compound, symmetry, case, theory, remark, result, measured
Al₂Ga₂N₃P, "Cmm2, #35", -, HSE, -, computed largest Eg near the Fermi energy 0.833 eV; computed electronic gap between occupied and empty levels 0.833 eV, -
corundum-type In₂O₃, -, -, mBEEF, -, computed largest Eg near the Fermi energy 1.847 eV; computed electronic gap between occupied and empty levels 1.847 eV, optical gap 3.7 eV (corundum (α))
PbB₄O₇, "Pmn2₁, #31", -, B3PW91, -, computed largest Eg near the Fermi energy 5.978 eV; computed electronic gap between occupied and empty levels 5.978 eV, -
Rb2LiAlH6, Fm-3m, "Ba substituting for Rb, 1 in 8", HSE, "doubtful: the moment doesn't fit the electron count, so bands are partly filled on this k-mesh", computed largest Eg near the Fermi energy 2.981 eV; computed electronic gap between occupied and empty levels 0.000 eV; net magnetic moment of the simulation cell (spin only) 0.500 Bohr magnetons; maximum site-projected spin moment 0.022 Bohr magnetons, -
CuNa₅O₂Te, "P4/mmm, #123", -, HSE, -, computed largest Eg near the Fermi energy 2.671 eV; computed electronic gap between occupied and empty levels 2.671 eV, -
RbCsHOCl, "Cm, #8", "neutral interstitial O (Oᵢ), 30-site supercell", HSEsol, -, computed largest Eg near the Fermi energy 4.364 eV; computed electronic gap between occupied and empty levels 4.364 eV, -
In₃AgAs₂S₂, "P4̄m2, #115", "neutral S vacancy defect (VS), 32-site supercell", r²SCAN, -, computed largest Eg near the Fermi energy 0.268 eV; computed electronic gap between occupied and empty levels 0.268 eV, -
PtS2, Fd-3m, "neutral Pt vacancy, 24-atom cell", GW (G0W0 from r2SCAN), "doubtful: the cell, or its vacuum, may be too small for this result", computed largest Eg near the Fermi energy 0.845 eV; computed electronic gap between occupied and empty levels 0.845 eV, undoped PtS2 (P-3m1): band gap 0.95 eV